Computed values

the reaction Ir(CH2CHCH2)3* → Ir(CH2CHCH2)2* + CH2CHCH2* on Ir(211) precovered with 2.2 CH2CHCH2 per nm², 1.82 nm² cell by RPBE//rev-vdW-DF2 (remark: the top lies below the separated reactants or products) => saddle-point energy with respect to the gaseous reactant 1.06 eV, change in apparent activation energy relative to the clean surface, both measured from the gas phase 3.76 eV
the reaction HCOOH* → CHOH* + O* on Ru(10-15) precovered with 2.4 Me-amd per nm², 1.69 nm² cell, Me-amd: N,N'-dimethylacetamidinate by RPBE//rev-vdW-DF2 (remark: any barrier to entering the layer is left out) => saddle-point energy with respect to the gaseous reactant 1.51 eV
reaction AlH3(N(CH3)3)* → AlH3* + N(CH3)3* on Al/Sc-terminated Al3Sc(111) precovered with 6.9 Cl per nm², 1.16 nm² cell by optB88-vdW//rev-vdW-DF2 (remark: the same calculation in rev-vdW-DF2 missed its lab check on clean surfaces' barriers; only an estimate, as no saddle converged) => saddle-point energy with respect to the gaseous reactant -0.54 eV, change in apparent activation energy relative to the clean surface, both measured from the gas phase 0.32 eV
loss of SiH<sub>3</sub> from adsorbed SiH<sub>3</sub>N(CH<sub>3</sub>)<sub>2</sub>, giving N(CH<sub>3</sub>)<sub>2</sub>* and SiH<sub>3</sub>*, on Si-terminated Mo<sub>3</sub>Si(110) already carrying 3.7 PF<sub>3</sub> per nm², 1.35 nm² cell by r²SCAN+rVV10//rev-vdW-DF2 (remark: the same calculation in rev-vdW-DF2 missed its lab check on clean surfaces' barriers) => saddle-point energy with respect to the gaseous reactant -0.09 eV, change in apparent activation energy relative to the clean surface, both measured from the gas phase 0.72 eV
the reaction Rh(MeCp)(chd)* → Rh(chd)* + (MeCp)* on Rh(211) precovered with 11.2 H per nm², 1.78 nm² cell, chd: 1,3-cyclohexadiene by optB88-vdW//rev-vdW-DF2 (remark: the same calculation in rev-vdW-DF2 missed its lab check on clean surfaces' barriers) => saddle-point energy with respect to the gaseous reactant -2.07 eV
the reaction Si2Cl6* → 2 SiCl3* on Si-terminated PtSi(011) (axes b < a < c) precovered with 3.8 CH3 per nm², 1.58 nm² cell by RPBE//rev-vdW-DF2 (remark: the path may rise further; only an estimate, as no saddle converged; further bonds break past the saddle) => saddle-point energy with respect to the gaseous reactant 1.62 eV
N<sub>2</sub>H<sub>4</sub>* → 2 NH<sub>2</sub>* step on Mo(321) bearing an adlayer of 2.7 CH<sub>2</sub>CHCH<sub>2</sub>/nm², 1.11 nm² cell by r²SCAN+rVV10//rev-vdW-DF2 (remark: the same calculation in rev-vdW-DF2 missed its lab check on clean surfaces' barriers; any barrier to entering the layer is left out) => saddle-point energy with respect to the gaseous reactant -1.29 eV
the reaction RuCl2(CO)3* → RuCl(CO)3* + Cl* on Ru/Si-terminated CsCl-type RuSi(110) precovered with 4.1 I per nm², 0.97 nm² cell by rev-vdW-DF2 (remark: this method missed its lab check on clean surfaces' barriers; any barrier to entering the layer is left out) => saddle-point energy with respect to the gaseous reactant -0.93 eV